Crystal  Symmetry  Functional  ρ(300 K) [micro-ohm cm]
Ni2CuBe2Si  P-3m1  GGA-PBEsol  8.8
rhombohedral LuBaTe₂  R3̄m, #166  r²SCAN  26.6
hexagonal Zn₂Sr₂I  P6₃/mmc, #194  GGA-PBEsol  32.0
tetragonal Cd₄Ca₃  I4/mmm, #139  GGA-PBEsol  15.5
hexagonal Hf₂GeP  P6₃/mmc, #194  GGA-PBEsol  58.1
cubic ZnPdMgLi  F4̄3m, #216  r²SCAN  6.6
cubic PbMgLi₂  Fm3̄m, #225  GGA-PBEsol  18.2
CaPb  P4/mmm  GGA-PBEsol  15.8